First-principles data

When an Ag dopant on an Ir site in monoclinic TiIrAu [C2/m, monoclinic] (1 of 12 replaced) is calculated with r²SCAN, the D(E) averaged from about 0.4 eV below to about 0.4 eV above E_F is 0.511 states/eV per atom.
When the cubic AgInSn(110) surface [F-43m, cubic] (slab thickness = 11.7 Å) is calculated with GGA-PBEsol, the D(E) averaged from about 0.2 eV below to about 0.2 eV above E_F is 0.484 states/eV per atom.
We ran r²SCAN on the trigonal HfNbWC3(11-20) surface [P3m1, trigonal] (slab thickness = 9.5 Å) and found that its average nearest-neighbor distance is 2.114 Å, its extent of the slab's atomic coordinates along the surface normal is 7.975 Å and its minimum distance between any two atoms is 2.012 Å.
We ran HISS on the orthorhombic ZrAuAl2(010) surface [Cmcm, orthorhombic] (slab thickness = 15.3 Å) and found that its WF is 3.81 eV.